Computed values

compound; theory; remark; relative energy of substitutional Ge, referenced to the most stable Ge state there [eV]; ΔE(Ge_Ir–V_Ir) vs. the lowest-energy Ge configuration there [eV]; relative energy of the Ge interstitial or interstitialcy, referenced to the most stable Ge state there [eV]
diffusion of Ge along the fcc Ir Σ5 (210)[001] symmetric tilt GB; r²SCAN; this method missed its lab check; 0.00; 1.10; 1.12